First-principles data

Calculations on CSbSiY₄ (No. 63) with DFT-r2SCAN yield a perceptual lightness L* of 70, a CIELAB red-green coordinate a* of -2, a CIELAB yellow-blue coordinate b* of 2 and a CIELAB chroma C* of 3. With DFT-r2SCAN, we obtain for the Sc-Mg compound Sc₃Mg (No. 71) a perceptual lightness L* of 81, a CIELAB red-green coordinate a* of -3, a CIELAB yellow-blue coordinate b* of 8 and a CIELAB chroma C* of 9.